DFT results

| Crystal | Symmetry | System | Theory | Remark | Formation enthalpy [eV atom⁻¹] | experimental value |
|---|---|---|---|---|---|---|
| CoCu | Cmmm | - | MACE-MPA-0 (machine-learned potential) | - | 0.2 | - |
| Sb7Br3 | C2/m | - | PBE+D3(BJ) | - | -0.1 | - |
| K2NiSe2O6 | R-3m | - | PBE+U | - | -1.6 | - |
| MgSiO3 | R3c | - | PBE | doubtful: it includes the strain energy of another functional's geometry | -2.6 | MgSiO3 (enstatite, Pbca): formation enthalpy = -1548.9 kJ/mol (298 K) |
| PtIr7Ge7Si | Cm | - | r2SCAN | - | -0.4 | - |
| InTe | - | sheet | LDA | doubtful: it includes the strain energy of another functional's geometry | -0.2 | - |
| Mg3MnGe2O8 | P21/c | - | PBE+U | - | -2.6 | - |
| V4AgO10 | Cm | - | PBE+U | - | -2.1 | - |